Computed values

Formula & Space group & Method & Calculated density [g/cm^3] & E$_{compound}$ − E$_{competing}$ phases [meV/atom] & Atomization energy per atom [eV/atom] \\
\hline
BeZnSi$_{2}$As$_{4}$ & I-4, no. 82 & r²SCAN & 4.43 & 10 & 3.54 \\